A complex of the H interstitial and a Ca atom occupying an Al lattice site in aluminum nitride (overall spin moment 0 μB when the defect charge is 0, 1 μB when it is -1, metastable arrangement when it is -1) was studied in HISS (remark: one charge is never the lowest (negative U); this method missed its lab check), where its acceptor ionization energy (0/-) equals 6.18 eV and its (0/-) charge transition level below the CBM equals 0.44 eV.
Within PBE0-D3(BJ)/SMD//B3LYP-D4, the aqueous oxidation of the Si-H bond of Si(OH)3-H by H2O2 with HCl (3 further explicit waters, etchant at 1 mol/L, its parts already together, multistep oxidation) (remark: this method missed its lab check) is found to have a Gibbs energy change ΔG for forming the prereaction complex from the separated reactants at 25 °C of 11.7 kJ/mol, a relative Gibbs free energy of TS1 (Si-O bond forming and 2 H transfers, 25 °C, separated reactants set to zero) of 65.3 kJ/mol, a G_rel of the intermediate (adduct, 25 °C, separated reactants as reference) of 48.5 kJ/mol, a Gibbs energy of the second transition state relative to the separated reactants, H–O forms, Si–H breaks, O–O breaks and 2 H transfers, 25 °C of 95.8 kJ/mol and a relative Gibbs energy of the post-reaction complex (25 °C, separated reactants as zero) of -444.0 kJ/mol.
A surface O atom (bonded to Si, and to Zr of the adsorbate; 0.4 Å below the adsorbate-free surface's top heavy atom) beside the adsorbed product of the step O-Zr(NMe2)3* + O3 → O-Zr(NMe2)2(NMeCH2-OOOH)* (earlier: Zr(NMe2)4 binds at O-H and loses NMe2 as HNMe2) on α-cristobalite SiO2(101) with 4.9 single silanols per nm² (coverage 0.61 per nm²) was studied in r2SCAN ΔSCF on r2SCAN+rVV10 geometries (remark: its lab check passed, but had no case like this; the product may have lower forms), where its binding energy E_b of the oxygen 1s level with respect to the vacuum level of the surface without adsorbates (calibrated to one measured line) equals 536.35 eV, its E_B(O 1s) − E_B(substrate O 1s) equals -1.62 eV, its initial-state component of the O 1s binding energy shift with respect to the substrate line equals -0.87 eV and its core-hole screening contribution to the O 1s BE shift relative to the substrate signal equals -0.75 eV.
Within rev-vdW-DF2, the reaction CH3OH* → CH3* + OH* on Mo(110) precovered with 1.7 PhEt per nm² (1.75 nm² cell, PhEt: ethylbenzene) (remark: the search may have missed a lower arrangement of the layer) is found to have a carbon-oxygen distance in the activated complex (bond being broken) of 2.10 Å, an imaginary frequency of the transition state (magnitude, rigid slab) of 413 cm⁻¹, a total net Bader charge of the adsorbed species in the TS geometry of -0.48 e and a ΔZPE‡ (forward) of -0.16 eV.
Within HSE06 ΔSCF on r2SCAN+rVV10 geometries, a surface O atom (bonded to 3 Zr, and to Zr of the adsorbate; 0.8 Å below the adsorbate-free surface's top heavy atom) beside intact adsorbed Zr(NEtMe)4 on hydroxyl-covered monoclinic ZrO2(-111) with a bridging OH density of 4.5 × 10¹⁴ cm⁻² (surface concentration Γ = 0.75 nm⁻²) (remark: its lab check passed, but had no case like this; a bond of the surface opens) is found to have a binding energy E_b of the oxygen 1s level with respect to the vacuum level of the surface without adsorbates (calibrated to one measured line) of 534.58 eV and an E_B(O 1s) − E_B(substrate O 1s) of -0.05 eV.
the gas-phase dissociation SnH3(NHtBu) → SnH2(NHtBu) + H was studied in CCSD(T)//ωB97X-D3(BJ) (remark: not checked against measurements), where its ΔE_diss(0 K) equals 3.08 eV.
the gas-phase dissociative ionization e⁻ + V(NtBu)F3 → VF3⁺ + NtBu + 2 e⁻ was studied in r2SCAN-D4//ωB97X-D3(BJ) (remark: not checked against measurements; the double hybrid and the other functionals disagree), where its thermochemical threshold at 0 K equals 13.84 eV.
An O atom (bonded to 1 In, 2 Ga and 1 Zn; 2.91 Å from the defect) at an O vacancy (charge +2; the missing O was bonded to 3 Ga and 1 Zn; nearest metals Ga at 2.1 Å, Ga at 2.3 Å, Ga at 2.3 Å, Zn at 2.4 Å and Ga at 3.0 Å) in amorphous oxide with a metal composition of In:Ga:Zn = 1:3:2 was studied in DFT-r2SCAN (remark: not checked against measurements; a learned potential made the glass; without the cell's charged background, about 0.2 eV higher per unit of positive charge; with the core hole its sign may differ), where its initial-state oxygen 1s core-electron binding energy minus its mean value in the film without defects equals 0.50 eV and its initial-state chemical shift of the O 1s XPS binding energy from the same atom's defect-free value equals 0.21 eV.
Within PBEsol on rescaled r2SCAN geometries, nitrogen trapped by the nickel vacancy in trinickel aluminide [Pm-3m] (N coordination: 5 Ni, vacancy E_f included, N ref.: NH3 with H2 evolved, Ni ref.: pure element) (remark: not checked against measurements; run without spin, though r2SCAN would give the crystal moments) is found to have a heat of solution without zero-point correction of 1.94 eV and an impurity solution energy after r2SCAN zero-point correction of 1.54 eV.
Within RPBE//r2SCAN+rVV10, the reaction Zr(OCH3)3* + F* + CH3OH(g) → Zr(OCH3)4* + HF(g) at a top Zr atom (originally bonded to 6 F; already out on the surface, 6.4 Å from its lattice site) on fluorinated m-ZrO2(-111) with 18.0 F/nm² (after surface restructuring, in a cell of 1.33 nm²) (remark: not checked against measurements; includes a rearrangement of the surface; the surface has many rebuilt forms, and lower ones may exist; the surface is metastable, as it has a lower form) is found to have a reaction energy of ligand uptake of -0.76 eV.
Within r2SCAN-D4//ωB97X-D3(BJ), the gas-phase ion-pair formation e⁻ + Zr(NMe2)3(SMe) → Zr(NMe2)3⁺ + SMe⁻ + e⁻ (remark: not checked against measurements) is found to have a thermochemical threshold at 0 K of 7.17 eV.
The etch step Br2(g) → Br (held as an anion, near the surface but with no covalent bond to it) + Br (on the site's own Ge and its neighbour Ge), with the surface's Ge-Ge (the named bond) parted (the first reaction of Br2 near the Ge-Ge chain bond of (*Ge)(*GeH)2GeBr) on (110) surface of germanium with one H atop every top-layer Ge atom (1.36 nm² surface cell) was studied in r2SCAN+rVV10 (remark: this method missed its lab check on barriers; a lower path may exist; another bond may react more easily), where its E_a from the adsorbed state equals 0.77 eV, its transition-state energy vs. reactants at infinite separation equals 0.38 eV, its reverse activation barrier, E_a,rev equals 0.21 eV and its overall activation energy, taken as the largest climb from any state to a later one equals 0.77 eV.
SiHMe3 adsorbed on fluorinated rutile SnO2(110), with 4.7 terminal F and 4.7 bridging F per nm² (coverage 0.78 per nm², intact) was studied in r2SCAN+rVV10 (remark: not checked against measurements; depends on the slab's thickness; at best metastable, as a reacted form is lower in r2SCAN+rVV10), where its adsorption energy (negative if bound) equals -0.53 eV.
N ingress at the Si-terminated (111) face of NiSi2 (adsorbed nitrogen at 5.9 atoms per nm² (3 per cell), only the most loosely bound atom below the surface, moving from its most favorable site at most 2.58 Å deep to the most favorable one between 2.58 and 5.16 Å deep) was studied in RPBE + harmonic transition-state theory on rescaled rev-vdW-DF2 geometries and vibrations (remark: not checked against measurements; the layer reconstructs the surface, and other reconstructions may be lower; a whole plane shifted sideways, so it may depend on the slab's size), where its log₁₀[k(200 °C)/s⁻¹] equals -3.4, its log₁₀[k(300 °C)/s⁻¹] equals -0.5 and its log₁₀[k(400 °C)/s⁻¹] equals 1.5.
Within DLPNO-CCSD(T)/CBS//B3LYP-D4 plus ωB97M-V/SMD solvation, the aqueous cleavage of the Si-C bond of Si(OH)F2-CH3 (a cluster model of a low-k organosilicate) by two HF (3 further explicit waters, etchant at 1 mol/L, its parts already together, an alternative to the lowest path found, associative path) (remark: this method missed its lab check) is found to have an overall free-energy barrier ΔG‡ (25 °C, largest climb from the reactants or any earlier minimum) of 157.4 kJ/mol.
Within r2SCAN on HSE06 geometries, B on Mg's site next to B on Mg's site in MgO [Fm-3m] (charge -1, spin 1/2, about C2v symmetry, nucleus: Mg with 6 O at 1.91 to 2.14 Å, 4.4 Å from the atom with the most spin, mean of 2 alike) (remark: the isotropic part lacks core polarization) is found to have an A_iso(²⁵Mg) of -5.56 MHz and an anisotropic ²⁵Mg hyperfine coupling constant b (A∥ = a + 2b) of -0.43 MHz.